At the PBEsol level, Pb₄Cu₄TeSSe₄ (P1̄, triclinic) (+2.4% biaxial strain in the (100) plane) shows a volume of 22.8 A^3/atom.
According to HSE06, W2MoCo3 (Pmm2) (at 1.5 GPa) has a calculated band gap Eg of 0.00 eV.
According to PBEsol, Pt₂Cu₄Al (R3m, rhombohedral) has an enthalpy of formation of -0.13 eV per atom.
At the PET-OMAD-S (machine-learned potential) level, Al2TaC2 (Immm) shows a lowest zone-center optical phonon frequency (negative if imaginary) of 120.9 1/cm.
According to rVV10, FePdSb (P4/nmm, tetragonal) has a bulk modulus of 102 GPa.
At the PBEsol level, Ir₃CuAl₃ (R3m, rhombohedral) shows a volume of 14.0 A^3/atom.
At the HSE06 level, MnCd2 (P4/mmm) (remark: not the ground state) shows a net magnetic moment μ of 1.33 μB per atom.
According to PBEsol, Ta₂AlC MAX phase has a volume of 14.1 A^3/atom.